Simulation summary

ordered InTe$_{0.5}$Se$_{0.5}$ (space group R3m) by PW91 (remark: doubtful: the gap is so narrow that the bands may be inverted) -> effective mass of electrons 0.07 m₀
lutetium orthoaluminate (space group R3c) by r2SCAN meta-GGA -> effective mass of electrons 0.42 m₀
BiSbS2I2 (space group Pmn21), sheet, 1 layer by PBE+D3(BJ) -> effective mass of electrons 0.27 m₀
ordered CsSn$_{0.5}$Ge$_{0.5}$Cl$_{3}$ (space group P4/mmm) by PBE+D3 -> effective mass of electrons 0.21 m₀
ordered Al$_{0.75}$Ga$_{0.25}$N (space group Cm) by DFT (PBE) -> effective mass of electrons 0.27 m₀
beta-MgCl2 (space group P-3m1), sheet, 3 layers by DFT-LDA -> effective mass of electrons 0.35 m₀
Ga$_{4}$ScAlN$_{6}$ (space group Cm) by DFT (PBE) -> effective mass of electrons 0.21 m₀
ordered ZnSn$_{0.5}$Si$_{0.5}$O$_{3}$ (space group R3) by DFT (PBEsol) -> effective mass of electrons 0.24 m₀
ordered BiSbS$_{1.5}$Te$_{1.5}$ (space group Cm) by PBE+D3(BJ) (remark: doubtful) -> effective mass of electrons 0.23 m₀
In$_{5}$GaSe$_{6}$ (space group Cm) by PBE+D3 -> effective mass of electrons 0.07 m₀
Mg2Hg2Se3S (space group Fmm2) by DFT (PBEsol) -> effective mass of electrons 0.09 m₀
InGaAlP$_{3}$ (space group P3m1) by DFT (PBE) -> effective mass of electrons 0.12 m₀
ZrSiC$_{2}$ (space group R3m) by GLLB-SC -> effective mass of electrons 0.59 m₀
SnSSe (space group P3m1), freestanding sheet, number of layers: 4 by LAK -> effective mass of electrons 0.38 m₀
Al2TaNbO8 (space group Cm) by DFT (PBEsol) -> effective mass of electrons 1.44 m₀
Mg3Zn2CdTe6 (space group P31m) by RPBE+D3 -> effective mass of electrons 0.13 m₀
CdHgZnTe$_{3}$ (space group Imm2) by WC -> effective mass of electrons 0.04 m₀
Cu$_{2}$AgTaS$_{2}$Te$_{2}$ (space group P2) by DFT (PBE) (remark: doubtful) -> effective mass of electrons 1.14 m₀
ordered Mg$_{0.5}$Zn$_{0.5}$Sn$_{0.75}$Ge$_{0.25}$O$_{3}$ (space group R3) by DFT (PBE) -> effective mass of electrons 0.24 m₀
Mg$_{5}$CdSe$_{4}$S$_{2}$ (space group Cm) by GLLB-SC -> effective mass of electrons 0.26 m₀
boron monophosphide (space group P6$_{3}$/mmc), freestanding sheet, number of layers: 2 by r2SCAN+rVV10 -> effective mass of electrons 0.09 m₀
ordered AlP$_{0.75}$As$_{0.25}$ (space group R3m) by PBE+D3 -> effective mass of electrons 0.33 m₀
ordered Ge$_{1.5}$Sn$_{1.5}$N$_{4}$ (space group P$\bar{6}$) by DFT (PBEsol) -> effective mass of electrons 0.16 m₀
KNaSb2O6 (space group R3) by r2SCAN meta-GGA -> effective mass of electrons 0.43 m₀